Within r2SCAN+rVV10, Ta7BiP (space group No. 47) is found to have a magnetic moment per atom of 0.00 μB/atom.
Fe2WO6 (space group No. 160) was studied in DFT-r2SCAN, where its magnetic moment per atom equals 0.00 μB/atom.